## a free-standing (001) film of 6 cation layers cut from monoclinic (P21/c) ZrO2, 2×1 cell, bare, doped with 1 Zn for Zr and 1 O vacancy per 54 Å² cell, dopants in the second cation layer
r²SCAN+rVV10 results
remark: this method missed its lab check; the doped film is only metastable with the dopants in the middle
Zn segregation energy relative to the central layer of the film, negative for favorable segregation: -0.558 eV per Zn

## free-standing (101) slab of tetragonal (P42/nmc) Hf0.5Zr0.5O2 with 6 cation layers, indexed on a 3.6 × 3.6 × 5.2 Å cell, Hf and Zr in alternate planes, bare, doped with 1 Zn for Hf and 1 O vacancy per 45 Å² cell, dopants in the second cation layer
LDA on r²SCAN+rVV10 geometries results
remark: the same calculation in r2SCAN+rVV10 missed its lab check; the doped film is only metastable; the doped film is only metastable with the dopants in the middle; includes a rearrangement of a face with the dopants in the middle
Zn segregation energy relative to the central layer of the film, negative for favorable segregation: -1.013 eV per Zn

## a free-standing (110) film of 6 cation layers cut from rutile (P42/mnm) SnO2, 2×1 cell, bare, doped with 1 Zn for Sn and 1 O vacancy per 43 Å² cell, dopants in the second cation layer
r²SCAN on r²SCAN+rVV10 geometries results
remark: the same calculation in r2SCAN+rVV10 missed its lab check
Zn segregation energy relative to the central layer of the film, negative for favorable segregation: -0.095 eV per Zn

## a free-standing (100) film of 6 cation layers cut from β (C2/m) Ga2O3, indexed on a 12.2 × 3.0 × 5.8 Å cell, 2×1 cell, bare, doped with 2 Zn for Ga and 1 O vacancy per 35 Å² cell, dopants in the second cation layer
LDA on r²SCAN+rVV10 geometries results
remark: the same calculation in r2SCAN+rVV10 missed its lab check
Zn segregation energy relative to the central layer of the film, negative for favorable segregation: -0.032 eV per Zn